hafnium (P6₃/mmc, no. 194), Nb solute; DFT-r2SCAN (remark: this method missed its lab check on differences between solutes); equilibrium vacancy-mechanism diffusion activation energy Q, measured from its lowest-energy site: 3.23 eV